Computed values

We ran DFT-PBEsol on CsLi2BiBr6 (R-3) and found that its B0 is 12 GPa.
We ran SevenNet-0 (machine-learned potential) on Mg2Sn2P3Sb (C2) and found that its B0 is 48 GPa.
When tetragonal Cu₂RuTa (I4/mmm) is calculated with DFT-PBEsol, the B0 is 227 GPa.
We ran DFT-HSE06 on rhombohedral AuPt₃Ca₂ (R3̄m) and found that its B0 is 126 GPa.
We ran DFT-HSE06 on cubic MgSr₃O (Pm3̄m) and found that its B0 is 34 GPa.
When orthorhombic IrSr₂Ge (Amm2) is calculated with DFT-PBEsol, the B0 is 46 GPa.
When orthorhombic Pb₄GaZn₃Mn₄ (Amm2) is calculated with PET-OMat-S (machine-learned potential) (remark: not the ground state), the B0 is 42 GPa.
We ran DFT-r2SCAN on cubic PbCa₃F₈ (Pm3̄m) and found that its B0 is 87 GPa.
When Ti3Zn2Si (P4/mmm) is calculated with DFT-HSE06, the B0 is 122 GPa.
We ran DFT-HSE06 on tetragonal Pt₃Nb (P4/mmm) and found that its B0 is 253 GPa.
When YIn2Al (P4/mmm) is calculated with PET-OMAD-S (machine-learned potential), the B0 is 67 GPa.
We ran DFT-PBEsol on tetragonal V₃HfP₂ (I4mm) and found that its B0 is 200 GPa.
When orthorhombic AlIn₂ScN₄ (Cmmm) is calculated with DFT-PBEsol, the B0 is 202 GPa.
We ran PET-OMAD-S (machine-learned potential) on trigonal Ta₂LiNaS₄ (P3̄m1) and found that its B0 is 81 GPa.
When monoclinic NbAu₃SeS₂Te (Cm) is calculated with HISS, the B0 is 34 GPa.
When hR24-tungsten triboride is calculated with DFT-PBEsol, the B0 is 301 GPa.